{"formula": "MnInF5", "sg": "No. 55", "xc": "r2SCAN+U", "formation energy [eV atom⁻¹]": -2.78}
{"formula": "MnFeSi2", "sg": "No. 4", "case": "nonmagnetic calculation", "xc": "r2SCAN meta-GGA", "formation energy [eV atom⁻¹]": -0.23}
{"formula": "Mo2O3(OH)", "sg": "No. 1", "xc": "r2SCAN+U", "formation energy [eV atom⁻¹]": -1.79}
{"formula": "Y2ScN3", "sg": "No. 12", "xc": "r2SCAN meta-GGA", "formation energy [eV atom⁻¹]": -1.89}
{"formula": "CrNb2S4", "sg": "P-3m1", "xc": "r2SCAN+rVV10", "formation energy [eV atom⁻¹]": -1.18}
{"formula": "Ba2MgAlN3", "sg": "P-1", "xc": "r2SCAN meta-GGA", "formation energy [eV atom⁻¹]": -1.00}
{"formula": "Cu3ZnSi4O12", "sg": "Pmn21", "xc": "r2SCAN+U", "formation energy [eV atom⁻¹]": -2.24}
{"formula": "Zr3O2", "sg": "No. 36", "xc": "r2SCAN meta-GGA", "formation energy [eV atom⁻¹]": -2.34}
{"formula": "NbVMn6", "sg": "No. 123", "xc": "r2SCAN meta-GGA", "formation energy [eV atom⁻¹]": -0.02}
{"formula": "Ca4TeSe3", "sg": "R-3m", "xc": "r2SCAN+rVV10", "formation energy [eV atom⁻¹]": -2.22}
{"formula": "Y2AgIn2", "sg": "No. 11", "xc": "r2SCAN meta-GGA", "formation energy [eV atom⁻¹]": -0.54}
{"formula": "CaSc2O3", "sg": "No. 164", "xc": "r2SCAN meta-GGA", "formation energy [eV atom⁻¹]": -3.14}
{"formula": "Y2MgO4", "sg": "P21/m", "xc": "r2SCAN meta-GGA", "formation energy [eV atom⁻¹]": -3.49}
{"formula": "RuPd3P5", "sg": "No. 194", "xc": "r2SCAN+rVV10", "formation energy [eV atom⁻¹]": -0.29}
{"formula": "RbHgO", "sg": "I4/mmm", "xc": "r2SCAN meta-GGA", "formation energy [eV atom⁻¹]": -0.91}
{"formula": "NaFe4In2SbO12", "sg": "No. 51", "xc": "r2SCAN+U", "formation energy [eV atom⁻¹]": -1.76}
{"formula": "MnTi3Se6S2", "sg": "No. 12", "xc": "r2SCAN+rVV10", "formation energy [eV atom⁻¹]": -1.17}
{"formula": "YScTe3", "sg": "P2/c", "xc": "r2SCAN+rVV10", "formation energy [eV atom⁻¹]": -1.55}
{"formula": "Sr2MgAlN3", "sg": "No. 14", "xc": "r2SCAN meta-GGA", "formation energy [eV atom⁻¹]": -1.08}
{"formula": "TiW2Ni", "sg": "No. 129", "case": "nonmagnetic calculation", "xc": "r2SCAN meta-GGA", "formation energy [eV atom⁻¹]": -0.18}
{"formula": "molybdenum(III) oxide", "sg": "No. 60", "xc": "r2SCANh", "formation energy [eV atom⁻¹]": -1.78}
{"formula": "MgCoCuZn2As3", "sg": "Pmm2", "xc": "r2SCAN+rVV10", "formation energy [eV atom⁻¹]": -0.20}
{"formula": "ScAlNb2Te6", "sg": "No. 1", "xc": "r2SCAN+rVV10", "formation energy [eV atom⁻¹]": -0.71}
{"formula": "Y7Ge", "sg": "P21/c", "xc": "r2SCAN meta-GGA", "formation energy [eV atom⁻¹]": -0.26}
{"formula": "La2PdSiO6", "sg": "No. 107", "xc": "r2SCAN meta-GGA", "formation energy [eV atom⁻¹]": -2.70}
{"formula": "Bi2FeO5", "sg": "No. 1", "xc": "r2SCAN+U+rVV10", "formation energy [eV atom⁻¹]": -1.38}
{"formula": "silicon monoselenide", "sg": "No. 160", "xc": "optB86b-vdW", "formation energy [eV atom⁻¹]": 0.02}
{"formula": "YCrSiO5", "sg": "No. 15", "xc": "r2SCAN meta-GGA", "formation energy [eV atom⁻¹]": -3.12}
{"formula": "Re6MnB3", "sg": "No. 186", "xc": "r2SCAN meta-GGA", "formation energy [eV atom⁻¹]": -0.28}
{"formula": "VWN3", "sg": "No. 26", "xc": "r2SCAN meta-GGA", "formation energy [eV atom⁻¹]": -0.77}
{"formula": "Al9P", "sg": "No. 63", "xc": "r2SCAN meta-GGA", "formation energy [eV atom⁻¹]": 0.01}
{"formula": "Cu4(SO4)Te", "sg": "No. 85", "xc": "r2SCAN+rVV10", "formation energy [eV atom⁻¹]": -0.72}